| formula | symmetry | method | main component V_zz of the EFG tensor at In [×10²¹ V/m²] | η_Q(In) | magnitude of C_Q(In) [MHz] | highest In NQR frequency [MHz] |
|---|---|---|---|---|---|---|
| tetragonal InSc2Y | P4/mmm, no. 123 | DFT-r2SCAN | 2.21 | 0.00 | 41.3 | 6.88 |